| compound | case | method | remark | change in the vacuum energy level from the adsorbate-free to the adsorbate-covered surface [eV] |
|---|---|---|---|---|
| amorphous SiO2 with 4.1 OH per nm² | adsorbed product of the step O-H* + SiH3(NSi2H6) → O-SiH2(NSi2H6)* + H2, coverage 0.69 per nm² | r²SCAN on r²SCAN+rVV10 geometries | one small patch, and a learned potential made the glass; the surface is metastable, as it has a lower form; the product may have lower forms | -0.13 |